Ca4NiZn3 (space group Pmm2)
functional: r²SCAN
bulk modulus K: 37 GPa

Tm2S3 (space group Ia-3)
functional: GW (G₀W₀@r2SCAN)
remark: 4f levels left out
computed Eg: 3.87 eV
expt.: Tm2S3 (cubic): band gap 2.43 eV

half-Heusler MgPtSn
functional: r²SCAN
bulk modulus K: 103 GPa

Ti3GeO8(1 1 1) (space group C222, #21)
functional: r2SCAN+U
E_surf: 0.86 J m⁻²

copper chromium oxide (CuCrO4) (space group Cmcm, #63)
functional: DFT (r2SCAN)
r²SCAN bandgap before the G₀W₀ correction: 0.68 eV

thallium nickel sulfide (TlNi2S2) (space group I4/mmm, #139)
functional: PBEsol
G-modulus: 20 GPa
Young's modulus E: 54 GPa

intermetallic ZrCoSn(11-21) (space group P-62m, #189)
functional: r²SCAN
E_surf: 1.50 J m⁻²

intermetallic Mn2FeGa3 (space group C2/m, #12)
functional: r²SCAN
magnetic moment: 0.00 μB per atom